Computed values

Mg4AgIn5 (space group P4/mmm), (110) surface, 6.8 Å film / LDA / calculated bandgap: 0.0 eV
orthorhombic Ag3 Bi4 In1 Sr2 (space group C222), Mg atom occupying an Ag lattice site (Mg_Ag) (4-fold site), 1 out of 9 / PBEsol / unit cell dimension a: 7.040 Å / b lattice parameter: 7.080 Å / c-axis lattice parameter: 11.75 Å / average of the 4 shortest interatomic distances from the doping site: 2.968 Å / relative change in mean atomic volume: 1.231 %
Co2Te2ClBr (space group Pmm2), sheet, 2 layers / rVV10 (remark: doubtful) / spin polarization near EF: -6.41 %
monoclinic Bi2 Cl1 In1 Se4 (space group C2/m), neutral missing Bi atom (v_Bi), 24-atom supercell / HSE06 (remark: doubtful) / calculated widest band gap in the vicinity of the Fermi level: 0.822 eV
rhombohedral Ir1 Ni1 Sr1 Zn1 (space group R3m), neutral missing Zn atom (v_Zn), 32-atom supercell, referenced to the pure elements / r2SCAN+rVV10 / defect formation energy: 1.5 eV
hexagonal Co3 Fe1 Y2 (space group P6_3/mmc) / SevenNet-l3i5 (machine-learned potential) (remark: without LO-TO splitting) / top zone-centre optical mode: 222 cm-1
tetragonal Co1 Sn4(100) surface (space group P4/nbm), 12.4 Å thick layer / HSE06 / calculated bandgap: 0.0 eV
monoclinic Bi5 La6 Sb1(010) surface (space group C2/m), 20.8 Å thick layer / PBEsol / work function φ: 3.6 eV
tetragonal Ag1 Au3 Ga4 Y2 (space group P-4m2), neutral missing Au atom (v_Au) (5-fold site), 30-atom supercell / r2SCAN+SOC / D(E) averaged from about 0.4 eV below to about 0.4 eV above EF: 0.451 states/eV per atom
Hf2PdS6 (space group P-1) / PBEsol (remark: doubtful) / hole conductivity effective mass (directional harmonic mean): 1.090 m0
tetragonal In1 Rh4 Sn6(001) surface (space group I-42m), 9.7 Å thick layer / HISS / calculated bandgap: 0.0 eV
tetragonal Au2 In1 Ni1 (space group P4/mmm), neutral missing Ni atom (v_Ni), 32-atom supercell, referenced to the pure elements / PBEsol / defect formation energy: 0.1 eV